Simulation summary

formula & case & method & maximum Zr–OH₂ Wiberg bond index \\
\hline
[Zr(C₆H₅O₇)(OH)₂(H₂O)₂]⁻(aq) & capped octahedral, singlet, ligand bound by 1 alcohol O and 2 carboxyl O, protonated at carboxyl O; ligand, in any protonation state: citrate & ωB97M-V/SMD//B3LYP-D4 with no outer waters & 0.31 \\